We ran anisotropic Eliashberg theory in r2SCAN on beta″-MgAl₃ and found that its superconducting temperature by anisotropic Eliashberg theory in r2SCAN, with any correction for spin-orbit coupling is 0.4 K.
When CrRu5B12 [P-62m] (spin-orbit: if heavy) is calculated with anisotropic Eliashberg theory in r2SCAN, the superconducting temperature by anisotropic Eliashberg theory in r2SCAN, with any correction for spin-orbit coupling is 0.0 K.
When LiMg₆B₂ [P3m1] (spin-orbit: if heavy) is calculated with anisotropic Eliashberg theory in r2SCAN, the superconducting temperature by anisotropic Eliashberg theory in r2SCAN, with any correction for spin-orbit coupling is 55.4 K.
We ran anisotropic Eliashberg theory in r2SCAN on ScTc₂ [Fd3̄m] (spin-orbit: if heavy) and found that its superconducting temperature by anisotropic Eliashberg theory in r2SCAN, with any correction for spin-orbit coupling is 13.6 K.
When Nb₃C [Pmmn] is calculated with anisotropic Eliashberg theory in r2SCAN, the superconducting temperature by anisotropic Eliashberg theory in r2SCAN, with any correction for spin-orbit coupling is 0.2 K.
When NbTcN [P4/nmm] (spin-orbit: if heavy) is calculated with anisotropic Eliashberg theory in r2SCAN, the superconducting temperature by anisotropic Eliashberg theory in r2SCAN, with any correction for spin-orbit coupling is 6.1 K.
When ordered Ti₂NbGa₀.₅Al₀.₅H [C2] (spin-orbit: if heavy) is calculated with anisotropic Eliashberg theory in r2SCAN, the superconducting temperature by anisotropic Eliashberg theory in r2SCAN, with any correction for spin-orbit coupling is 2.4 K.
We ran anisotropic Eliashberg theory in r2SCAN on Ti₂NbC₂N [Immm] (spin-orbit: if heavy) and found that its superconducting temperature by anisotropic Eliashberg theory in r2SCAN, with any correction for spin-orbit coupling is 3.3 K.
When Y₂Rh₃Cu [R3̄m] (spin-orbit: if heavy) is calculated with anisotropic Eliashberg theory in r2SCAN, the superconducting temperature by anisotropic Eliashberg theory in r2SCAN, with any correction for spin-orbit coupling is 0.3 K.
We ran anisotropic Eliashberg theory in r2SCAN on Ca₂N [R3̄m] and found that its superconducting temperature by anisotropic Eliashberg theory in r2SCAN, with any correction for spin-orbit coupling is 0.0 K.
We ran anisotropic Eliashberg theory in r2SCAN on Y₃C₂Cl₂ [R3̄m] (spin-orbit: if heavy) and found that its superconducting temperature by anisotropic Eliashberg theory in r2SCAN, with any correction for spin-orbit coupling is 0.0 K.
We ran anisotropic Eliashberg theory in r2SCAN on ScGa [Pm3̄m] (spin-orbit: if heavy) and found that its superconducting temperature by anisotropic Eliashberg theory in r2SCAN, with any correction for spin-orbit coupling is 0.0 K.
We ran anisotropic Eliashberg theory in r2SCAN on fluorite-type CoSi₂ [Fm3̄m] (spin-orbit: if heavy) and found that its superconducting temperature by anisotropic Eliashberg theory in r2SCAN, with any correction for spin-orbit coupling is 0.5 K.
When Sc₃C₄ [Cmcm] (spin-orbit: if heavy) is calculated with anisotropic Eliashberg theory in r2SCAN, the superconducting temperature by anisotropic Eliashberg theory in r2SCAN, with any correction for spin-orbit coupling is 0.0 K.
When MgAl₇ [Fm3̄m] (spin-orbit: if heavy) is calculated with anisotropic Eliashberg theory in r2SCAN, the superconducting temperature by anisotropic Eliashberg theory in r2SCAN, with any correction for spin-orbit coupling is 0.3 K.
When YNiB₂ [Pnma] (spin-orbit: if heavy) is calculated with anisotropic Eliashberg theory in r2SCAN, the superconducting temperature by anisotropic Eliashberg theory in r2SCAN, with any correction for spin-orbit coupling is 3.9 K.
We ran anisotropic Eliashberg theory in r2SCAN on Y2NiBeSi2 [Pmm2] (spin-orbit: if heavy) and found that its superconducting temperature by anisotropic Eliashberg theory in r2SCAN, with any correction for spin-orbit coupling is 0.1 K.
When orthorhombic NiGe [Pnma] is calculated with anisotropic Eliashberg theory in r2SCAN, the superconducting temperature by anisotropic Eliashberg theory in r2SCAN, with any correction for spin-orbit coupling is 0.0 K.
When ScZrTc₄ [P3̄m1] (spin-orbit: if heavy) is calculated with anisotropic Eliashberg theory in r2SCAN, the superconducting temperature by anisotropic Eliashberg theory in r2SCAN, with any correction for spin-orbit coupling is 14.1 K.
When ScBeSi [P6₃/mmc] (spin-orbit: if heavy) is calculated with anisotropic Eliashberg theory in r2SCAN, the superconducting temperature by anisotropic Eliashberg theory in r2SCAN, with any correction for spin-orbit coupling is 0.0 K.
When Ti4N5 [I4/m] (spin-orbit: if heavy) is calculated with anisotropic Eliashberg theory in r2SCAN, the superconducting temperature by anisotropic Eliashberg theory in r2SCAN, with any correction for spin-orbit coupling is 15.7 K.
When Y₃InO [Pm3̄m] (spin-orbit: if heavy) is calculated with anisotropic Eliashberg theory in r2SCAN, the superconducting temperature by anisotropic Eliashberg theory in r2SCAN, with any correction for spin-orbit coupling is 0.7 K.
When ScS [P6̄m2] (spin-orbit: if heavy) is calculated with anisotropic Eliashberg theory in r2SCAN, the superconducting temperature by anisotropic Eliashberg theory in r2SCAN, with any correction for spin-orbit coupling is 2.4 K.
We ran anisotropic Eliashberg theory in r2SCAN on Zr [R3̄m] (spin-orbit: if heavy) and found that its superconducting temperature by anisotropic Eliashberg theory in r2SCAN, with any correction for spin-orbit coupling is 10.2 K.
When Ti₂Nb₂C₃N [R3̄m] (spin-orbit: if heavy) is calculated with anisotropic Eliashberg theory in r2SCAN, the superconducting temperature by anisotropic Eliashberg theory in r2SCAN, with any correction for spin-orbit coupling is 8.9 K.
When NbGe₂ [P6₂22] is calculated with anisotropic Eliashberg theory in r2SCAN, the superconducting temperature by anisotropic Eliashberg theory in r2SCAN, with any correction for spin-orbit coupling is 7.9 K.
We ran anisotropic Eliashberg theory in r2SCAN on MgAgB [P3̄m1] (spin-orbit: if heavy) and found that its superconducting temperature by anisotropic Eliashberg theory in r2SCAN, with any correction for spin-orbit coupling is 32.3 K.
When SrRh2B2 [Fddd] (spin-orbit: if heavy) is calculated with anisotropic Eliashberg theory in r2SCAN, the superconducting temperature by anisotropic Eliashberg theory in r2SCAN, with any correction for spin-orbit coupling is 0.0 K.
When Zr₄Nb₄Ni [Cmc2₁] is calculated with anisotropic Eliashberg theory in r2SCAN, the superconducting temperature by anisotropic Eliashberg theory in r2SCAN, with any correction for spin-orbit coupling is 9.0 K.
We ran anisotropic Eliashberg theory in r2SCAN on Nb5Si3 [I4/mcm] and found that its superconducting temperature by anisotropic Eliashberg theory in r2SCAN, with any correction for spin-orbit coupling is 1.5 K.
We ran anisotropic Eliashberg theory in r2SCAN on ordered Zr₀.₂₅Ti₀.₇₅N [Cmmm] (spin-orbit: if heavy) and found that its superconducting temperature by anisotropic Eliashberg theory in r2SCAN, with any correction for spin-orbit coupling is 13.3 K.
When ScNb₄B₆P₂ [P6̄m2] (spin-orbit: if heavy) is calculated with anisotropic Eliashberg theory in r2SCAN, the superconducting temperature by anisotropic Eliashberg theory in r2SCAN, with any correction for spin-orbit coupling is 0.0 K.